Calculated properties

According to r²SCAN, K<sub>2</sub>Na<sub>2</sub>Nb<sub>2</sub>O<sub>13</sub>Sm<sub>4</sub> (No. 15) has a nearest-neighbour Nb–O distance of 1.83 angstrom, a nearest-neighbour Na–O distance of 2.27 angstrom, a nearest-neighbour Sm–O distance of 2.35 angstrom and a nearest-neighbour K–O distance of 2.80 angstrom.

According to r²SCAN, Co<sub>3</sub>Pt<sub>2</sub>Ga<sub>8</sub> intermetallic (No. 65) has a nearest-neighbour Co–Ga distance of 2.41 angstrom and a nearest-neighbour Pt–Ga distance of 2.51 angstrom.

According to r2SCAN+rVV10, CsEuTaS4 (P21/m) has a nearest-neighbour Ta–S distance of 2.26 angstrom, a nearest-neighbour Eu–S distance of 2.95 angstrom and a nearest-neighbour Cs–S distance of 3.45 angstrom.

At the r2SCAN+rVV10 level, AgSb2 (P21/c) shows a nearest-neighbour Ag–Sb distance of 2.73 angstrom.